With r2SCAN+U, quasi-harmonic to first order, we obtain for Ba1 Fe8 O24 Sr11 [C2/m] a mean linear thermal expansivity α (r2SCAN+U, T = 300 K) of 11.7 ppm/°C, an average linear CTE (300–1000 K, r2SCAN+U) of 13.0 ppm/°C, a mode-averaged Gruneisen parameter ⟨γ⟩ at T = 300 K calculated with r²SCAN+U of 1.66 and an αK_T at 300 K from r²SCAN+U of 4.09 MPa/K.
Calculations on Mn2 O12 Rb5 [P21/m] with r2SCAN yield a total magnetic moment per atom of 0.00 μB per atom.
With r2SCAN+rVV10, we obtain for Al2 Cu1 Na1 Te4 [I-4] a calculated density of 4.48 g cm⁻³, an E_hull (compound itself excluded from the hull) of 61 meV atom⁻¹ and a crystal binding energy relative to isolated atoms of 3.39 eV/atom.
With HSE06, we obtain for Al2 Hg3 Li2 Mg2 S9 [Cm] a calculated bandgap energy of 2.89 eV.
Calculations on Ga7 O28 Si8 Tc1 [P1] with r2SCAN yield a bulk modulus B of 119 GPa.
With r2SCAN, we obtain for Bi1 C2 Hf3 Zn1 [R3m] a heat of formation of -0.65 eV/atom.
With r2SCAN, we obtain for a (101)-oriented Ca1 F1 Na1 O4 Si1 Sr1 surface [Fmmm] a surface energy per unit area of 0.99 J m-2.
Calculations on Ag3 Gd1 Ir3 Na1 O32 S8 [C2] with r2SCAN (remark: the magnetic order is undecided) yield a site magnetic moment (max.) of 6.91 Bohr magnetons, a magnetisation μ0M of 0.13 T and an energy advantage of parallel spin alignment over the best alternative arrangement of 0.0 meV per magnetic atom.
Calculations on K2 Pd1 Se2 [Immm] with r2SCAN+rVV10 yield an average volume per atom of 26.4 Å³ per atom.
Calculations on Ta1 W8 [P-3m1] with r2SCAN yield an average volume per atom of 16.1 Å³ per atom.
With r2SCAN, we obtain for B4 C7 Re2 W7 [Pmm2] an average volume per atom of 10.0 Å³ per atom.
Calculations on O12 Sb5 Y3 [I-43m] with r2SCAN yield a total magnetic moment per atom of 0.00 μB per atom.
With RPBE, we obtain for a (110)-oriented Co1 Mn1 Ru1 Sn1 surface [F-43m] an Ead of H using RPBE of -0.66 eV.
With PBEsol, we obtain for the (10-14) surface of KGe2(AsO4)3 [R-3] a surface energy per unit area of 0.63 J m-2.
With r2SCAN+D4, we obtain for Hf1 Te6 Th2 [R-3] a heat of formation of -1.22 eV/atom.
With r2SCAN+rVV10, we obtain for Cs2YCuP2 [P-4m2] an average volume per atom of 28.7 Å³ per atom.